First-principles data

crystal; case; theory; remark; (−/+) defect level below the bottom of the conduction band [eV]; (−/+) defect level above the top of the valence band [eV]
O-site N dopant in low-density a-InGaZnO4 (5.24 g/cc); O site originally coordinated by Ga (1.83 Å), Zn (1.98 Å) and In (2.05 Å); HISS; "a learned potential made the glass; not checked against measurements, and a related check on crystals missed; one site in one model"; 1.88; 1.48